Calculated properties

[r2SCAN] Y₃Co₁₃B₂ (space group P6/mmm): magnetization M = 0.97 μB per atom
[r²SCAN+rVV10] Ba2GaTiS5 (space group Cmc21): magnetization M = 0.00 μB per atom